Computed values

optB88-vdW//rev-vdW-DF2 run on reaction MoCp2Cl2* → Mo(cyclo[CCHCHCHCH])CpCl2* + H* on Mo(110) precovered with 9.1 CO per nm², 1.75 nm² cell (remark: the same calculation in rev-vdW-DF2 missed its lab check on clean surfaces' barriers; it binds differently on the clean surface) finished: transition-state energy relative to that on the clean surface, both referenced to the gas phase = 1.39 eV
RPBE//rev-vdW-DF2 run on reaction H2O2* → 2 OH* on Rh(111) precovered with 2.5 Me-amd per nm², 1.57 nm² cell, Me-amd: N,N'-dimethylacetamidinate (remark: the clean surface's value is doubtful; the clean surface's cell may differ in width) finished: transition-state energy relative to that on the clean surface, both referenced to the gas phase = 0.06 eV
rev-vdW-DF2 run on the reaction O2* → 2 O* on Ir(111) precovered with 2.5 Me-amd per nm², 1.61 nm² cell, Me-amd: N,N'-dimethylacetamidinate (remark: this method missed its lab check on clean surfaces' barriers; the clean surface's cell may differ in width) finished: transition-state energy relative to that on the clean surface, both referenced to the gas phase = -0.40 eV
RPBE//rev-vdW-DF2 run on loss of one H atom from adsorbed CH₃CH₂OH to the Ru(0001) surface, leaving CH₃CHOH* and H*, at a CO precoverage of 9.8 per nm², 1.02 nm² cell (remark: the barrier may be too high, as the path starts above the reactants' lowest state; it binds differently on the clean surface) finished: transition-state energy relative to that on the clean surface, both referenced to the gas phase = 1.16 eV